Computed values

## interface between IrSb and a-HfO2
r²SCAN results
remark: a learned potential made the glass; this method failed a lab check: effective work function on HfO₂
effective gate work function φm,eff: 4.78 eV

## interface between Ca3Ir and a-Al2O3
r²SCAN results
remark: a learned potential made the glass; this method failed a lab check: effective work function on HfO₂
effective gate work function φm,eff: 3.40 eV

## W3Mg on amorphous SiO2
r²SCAN results
remark: a learned potential made the glass
effective gate work function φm,eff: 3.37 eV
work function of the separated electrode: 3.36 eV
rigid work of separation: 1.56 J m⁻²

## interface between Ca3Co and a-SiO2
r²SCAN results
remark: a learned potential made the glass
effective gate work function φm,eff: 3.01 eV
work function of the separated electrode: 2.66 eV

## OsTi on amorphous HfSiO4
r²SCAN results
remark: a learned potential made the glass; this method failed a lab check: effective work function on HfO₂
effective gate work function φm,eff: 4.02 eV

## interface between Rh3Ta and a-Al2O3
r²SCAN results
remark: a learned potential made the glass; this method failed a lab check: effective work function on HfO₂
effective gate work function φm,eff: 4.56 eV

## interface between indium and a-Al2O3
r²SCAN results
remark: a learned potential made the glass; this method failed a lab check: effective work function on HfO₂
effective gate work function φm,eff: 3.87 eV

## Ir3Ti on amorphous Al2O3
r²SCAN results
remark: a learned potential made the glass; this method failed a lab check: effective work function on HfO₂
effective gate work function φm,eff: 4.66 eV